Calculated properties

Within PBEsol on HSE06 geometries, a Ga-on-N antisite (Ga_N) in GaN (gallium nitride) (charge +3, spin 1/2, about Cs symmetry, nucleus: Ga with 4 N at 1.92 to 1.96 Å, 4.63 Å from the atom with the most spin, mean of 2 alike) (remark: this charge is never the stable one; the sign means little, as η is near 1) is found to have an e²qQ/h for ⁶⁹Ga of 12.1 MHz.
A Ge–vacancy defect pair (Ge_Ga–V_Ga) in monoclinic gallium oxide (charge -1, spin 1/2, on the Ga site with 4 O at a mean 1.84 Å and the Ga site with 4 O at a mean 1.84 Å, about Cs symmetry, nucleus: Ga with 4 O at 1.83 to 1.87 Å, 4.14 Å from the atom with the most spin, mean of 2 alike) was studied in HSE06 hybrid DFT (remark: this charge is never the stable one; the sign means little, as η is near 1), where its e²qQ/h for ⁶⁹Ga equals 16.2 MHz and its EFG asymmetry parameter η equals 0.96.
A N–vacancy defect pair (N_O–V_O) in InGaZnO4 (IGZO) [P2/m] (Ga and Zn ordered in rows, charge 0, spin 1/2, on the O site with 2 Ga and 2 Zn at a mean 1.99 Å and the O site with 2 Ga and 2 Zn at a mean 2.03 Å, about C1 symmetry, nucleus: Ga with 4 O at 1.90 to 2.07 Å, with the most spin) was studied in r2SCAN on HSE06 geometries (remark: this charge is never the stable one), where its e²qQ/h for ⁶⁹Ga equals 26.1 MHz and its ∫(ρ↑ − ρ↓) dV over the atom's Voronoi cell equals 0.295 electrons.